Calculated properties

At the RPBE on r²SCAN geometries level, Sn on Ni's site in amorphous Ni55W45 (mean over sites) (remark: not checked against measurements; a learned potential made the glass; some hops end in hardly any well; only 1 site gave a value; sites were chosen for an easy hop of the host's atom) shows a barrier to hop into a neighbouring Ni vacancy of 1.31 eV.